Simulation summary

r2SCAN+rVV10 gives triclinic C₂₂H₂₄La₂O₁₆ (P1̄) an energy above hull (E_hull) of 113 meV per atom, a cohesive energy of the solid of 5.21 eV per atom and a crystallographic density D_x of 2.07 g/cm3. r2SCAN gives the (101) surface of La3BO3N2 (Pnma) (ending in LaN over O) a shift of the outer N atoms toward the vacuum, relative to the slab midplane of -0.03 Å and a shift of the outer La atoms toward the vacuum, relative to the slab midplane of -0.19 Å. r2SCAN+rVV10 with HSE06 band edges gives a C substitutional on Sb in antimonselite (Sb₂Se₃) (site 4c at 0.36 0.25 0.96) an unpaired electron count at charge +1 of 0.00, an unpaired electron count at charge 0 of 1 and an unpaired electron count at charge -1 of 0.00. r2SCAN predicts that the (110) surface of Ca2Ni3 (Cmce) (ending in half a plane of Ni over CaNi) has a mean of the two principal surface stresses (tension positive) of 1.3 N/m.